{"formula": "Cs2CaCdI6", "sg": "P-3m1, no. 164", "case": "(10-10) face, slab thickness = 14.3 Å", "xc": "PBEsol+D3(BJ)", "remark": "doubtful: it includes the strain energy of another functional's geometry", "surface formation energy [J/m2]": 0.16}
{"formula": "Y4AgIn", "sg": "P4/mmm, no. 123", "case": "(110) face, slab thickness = 5.0 Å", "xc": "HISS", "remark": "doubtful: it includes the strain energy of another functional's geometry", "surface formation energy [J/m2]": 0.94}
{"formula": "Mg2RhAu", "sg": "Fm-3m, no. 225", "case": "(110) face, slab thickness = 4.5 Å", "xc": "DFT-PBEsol", "surface formation energy [J/m2]": 1.21}
{"formula": "PdAuIn2", "sg": "Fm-3m, no. 225", "case": "(110) face, slab thickness = 9.4 Å", "xc": "DFT-HSE06", "remark": "doubtful: it includes the strain energy of another functional's geometry", "surface formation energy [J/m2]": 0.58}
{"formula": "Ca2MgS3", "sg": "Immm, no. 71", "case": "(010) face, slab thickness = 13.8 Å", "xc": "DFT (LDA)", "remark": "doubtful: it includes the strain energy of another functional's geometry", "surface formation energy [J/m2]": 0.55}
{"formula": "HfAuIn", "sg": "I4/mmm, no. 139", "case": "(110) face, slab thickness = 9.5 Å", "xc": "HSE12", "remark": "doubtful: it includes the strain energy of another functional's geometry", "surface formation energy [J/m2]": 1.25}
{"formula": "Zr2Zn3", "sg": "Fdd2, no. 43", "case": "(100) face, slab thickness = 9.3 Å", "xc": "PET-OMat-S (machine-learned potential)", "surface formation energy [J/m2]": 1.51}
{"formula": "LaTa2Fe3", "sg": "P4/mmm, no. 123", "case": "(110) face, slab thickness = 4.3 Å", "xc": "DFT-PBEsol", "surface formation energy [J/m2]": 1.78}